DFT results

With MACE-MPA-0 (machine-learned potential), we obtain for orthorhombic Mg-Mn-Pt compound MgMnPt2 (space group Cmmm) a volume of 15.5 Å³ per atom. Calculations on rhombohedral scandium indium aluminum nitride (Sc2In2Al3N7) (space group R3m) with GGA-PBEsol yield a volume of 10.3 Å³ per atom. With r2SCAN+D4, we obtain for LiAgGa2Te4 (space group I-4) (+2.4% uniaxial strain along [110]) a volume of 30.1 Å³ per atom. Calculations on BaBi2O6 (space group P-31m) with r²SCAN yield a volume of 17.5 Å³ per atom.